First-principles data

| Crystal | Space group | System | Functional | Remark | Defect formation energy [eV] |
|---|---|---|---|---|---|
| La2AuZnSi2 | P-6m2, #187 | neutral gold vacancy (VAu), 24-atom host supercell, chemical potentials taken from the elemental phases | GGA-PBEsol | - | 2.13 |
| NbW2AlN4 | Pm, #6 | neutral nitrogen vacancy (VN) (site 2 of 4), 32-atom host supercell, chemical potentials taken from the elemental phases | r2SCAN+SOC | - | 1.60 |
| ordered InTe0.375Se0.25S0.375 | Cm, #8 | neutral tellurium vacancy (VTe) (site 1 of 3), 48-atom host supercell, chemical potentials taken from the elemental phases | GGA-PBEsol | - | 0.69 |
| Ti2MoAu | P4/mmm, #123 | neutral titanium-on-molybdenum antisite defect (TiMo), 32-atom host supercell, chemical potentials taken from the elemental phases | PET-OMat-S (machine-learned potential) | - | 0.42 |
| GeTe (germanium(II) telluride) | - | neutral germanium-on-tellurium antisite defect (GeTe) in a sheet, 36-atom cell, Ge-rich growth conditions | WC | doubtful: it includes the strain energy of another functional's geometry | 1.27 |
| Al3BN2P2 | P-4m2 | neutral B vacancy, 64-atom cell, from the pure elements | GGA-PBEsol | - | 1.94 |
| TaWMoSe6 | Cm, #8 | neutral selenium vacancy (VSe) (site 1 of 6), 27-atom host supercell, chemical potentials taken from the elemental phases | r2SCAN meta-GGA | doubtful: it includes the strain energy of another functional's geometry | 2.89 |
| TaPd5Al | P4/mmm | neutral Ta vacancy, 28-atom cell, from the pure elements | GGA-PBEsol | - | 2.68 |
| Y8As3PS4 | R-3m, #166 | neutral arsenic-on-sulfur antisite defect (AsS) (site 1 of 2), 32-atom host supercell, chemical potentials taken from the elemental phases | GGA-PBEsol | - | 1.08 |
| TiNi2Al5 | I4/mmm, #139 | neutral aluminum vacancy (VAl) (13-fold site), 32-atom host supercell, chemical potentials taken from the elemental phases | GGA-PBEsol | - | 2.59 |
| VCr5 | Cmmm | neutral Cr vacancy (next to 8 Cr), 24-atom cell, V-rich | optB88-vdW | doubtful: it includes the strain energy of another functional's geometry | 3.09 |
| Pb3Cd3S5Se | P1, #1 | neutral native selenium interstitial (Se_i), 24-atom host supercell, chemical potentials taken from the elemental phases | DFT-LDA | doubtful: it includes the strain energy of another functional's geometry | 0.76 |
| MgCr2Te4 | Fd-3m, #227 | neutral magnesium-on-chromium antisite defect (MgCr), 28-atom host supercell, chemical potentials taken from the elemental phases | MACE-MPA-0 (machine-learned potential) | - | -0.87 |
| Ca2Pt3Zn | R-3m | neutral Zn vacancy, 24-atom cell, from the pure elements | HSE06 hybrid DFT | doubtful: it includes the strain energy of another functional's geometry | 1.92 |
| RuBr3 | P63/mcm | neutral Cu interstitial, 24-atom cell, Ru-rich | HSE06 hybrid DFT | doubtful: it includes the strain energy of another functional's geometry | -0.47 |
| Cs2PbSn2Te4 | C2/m, #12 | neutral native lead interstitial (Pb_i), 27-atom host supercell, chemical potentials taken from the elemental phases | GGA-PBEsol | - | 1.23 |